Q: What does r2SCAN+rVV10 give for aniline adsorbed on clean ZrN(100) (undissociated, 0.73 molecules/nm²)?
A: The shortest bond from adsorbate C to surface Zr is 2.82 Å, the shortest bond from adsorbate N to surface Zr is 2.50 Å, the largest change in C-N bond length on adsorption is 0.028 Å and the largest change in C-C bond length on adsorption is 0.027 Å.